Calculated properties

Task: estimate the scalar-relativistic LDA result for an isolated system of one neutral boron atom and one neutral carbon atom (head-on impact, CM-frame energies, lowest electronic state obtained) (remark: not checked against measurements).
Answer: distance of closest approach (at 1000 eV) 0.1763 Å and distance of closest approach (at 3000 eV) 0.0877 Å

Q: What does scalar-relativistic MP2 give for an isolated pair of neutral P and S atoms (lowest electronic state found, head-on collision, by centre-of-mass energy) (remark: not checked against measurements)?
A: The distance of closest approach (at 1000 eV) is 0.4233 Å and the distance of closest approach (at 3000 eV) is 0.2573 Å.